Calculated properties

## LiCuMgS2 (P3m1)
an optimally tuned hybrid (PBE-based) results
tuned amount of Fock exchange in the short range: 27.0 %
quadratic spread of the Wannier function used to tune the functional: 0.61 Å²

## Mg3NiO4 (P2/c)
r2SCAN+U results
ρ_calc: 4.39 g/cm3
E_compound − E_competing phases: 8 meV atom⁻¹

## Sb4Si3S12 (P-43m)
r²SCAN results
magnetic moment per atom: 0.00 μB per atom

## Y2MnO4(AsO4) (I-4m2)
r2SCAN+U results
ρ_calc: 4.61 g/cm3
E_compound − E_competing phases: 67 meV atom⁻¹

## K3NaCr2O10 (C2/m), no spin
GGA-PBE results
volume per atom: 16.2 Å³/atom

## NaAg2TaTe4 (P-42m)
r²SCAN results
ρ_calc: 4.92 g/cm3
E_compound − E_competing phases: 17 meV atom⁻¹
crystal binding energy relative to isolated atoms: 3.41 eV per atom

## vanadium monoxide (VO) (Pmmn)
r²SCAN results
ρ_calc: 5.72 g/cm3
E_compound − E_competing phases: 16 meV atom⁻¹
crystal binding energy relative to isolated atoms: 5.98 eV per atom
experimental value: VO (Fm-3m): cohesive energy = 1195 kJ/mol (heats of formation); VO (rock-salt, Fm-3m): density = 5.758 g/cm³ (287 K)

## TlCuMnF6 (C2/c)
r²SCAN results
remark: the magnetic order is undecided
maximum atomic magnetic moment μ_max: 3.18 Bohr magnetons
volume magnetization μ_0M: 0.00 T
FM stabilisation energy against the most favourable competing order: -46 meV per magnetic atom

## Cs4AsI (I4_1/amd)
HSE results
computed E_gap: 0.61 eV

## Ni4BeH3 (I4mm)
r²SCAN results
magnetic moment per atom: 0.00 μB per atom

## La3BiSe3 (Pm-3m)
r2SCAN+rVV10 results
ρ_calc: 5.91 g/cm3
E_compound − E_competing phases: 280 meV atom⁻¹
crystal binding energy relative to isolated atoms: 5.11 eV per atom

## Zr2Cr3Ni (P6_3/mmc), no spin
r2SCAN+rVV10 results
volume per atom: 14.5 Å³/atom

## CoPdS2Br2 (P-3m1)
r2SCAN+rVV10 results
ρ_calc: 5.04 g/cm3
E_compound − E_competing phases: 69 meV atom⁻¹
crystal binding energy relative to isolated atoms: 3.51 eV per atom

## Sb4As2Te3 (P-3m1)
r2SCAN+rVV10 results
magnetic moment per atom: 0.00 μB per atom

## garnet-type Na3Sc2V3O12
DD-r2SCANH results
smallest vertical gap relative to the band gap E_g, both from DD-r2SCANH: 0.00 eV

## rutile vanadium dioxide (P4_2/mnm)
r2SCAN+U results
ρ_calc: 4.67 g/cm3
E_compound − E_competing phases: -8 meV atom⁻¹
experimental value: density = 4.65 g/cm³ (tetragonal, theoretical density)

## C6H2O2NBr3 (C2/c)
r2SCAN+D4 results
ρ_calc: 2.70 g/cm3
E_compound − E_competing phases: 484 meV atom⁻¹

## YCo2 (I4_1/amd)
r2SCAN with spin-orbit coupling in second variation results
orbital magnetic moment of the most magnetic atom (r2SCAN): 0.064 Bohr magnetons

## Mn2Rh5AlB2 (P4/mbm)
r²SCAN results
magnetic moment per atom: 0.00 μB per atom

## Pd3Se5Cl (P-1)
HSE results
computed minimum vertical gap between the valence and conduction bands: 1.44 eV

## HfVF6 (R-3)
r2SCAN+U results
magnetic moment per atom: 0.00 μB per atom

## Mo2(OH)Cl5 (Pm)
r2SCAN+rVV10 results
computed minimum vertical gap between the valence and conduction bands: 1.96 eV

## potassium hexafluorocobaltate(III) (K3CoF6) (P-1)
r2SCAN+U results
remark: the crystal is unstable
reaction energy for F2 evolution: 4.30 eV per molecule

## EuPbBi2 (P4/mmm)
r2SCAN+rVV10 results
volume per atom: 30.4 Å³/atom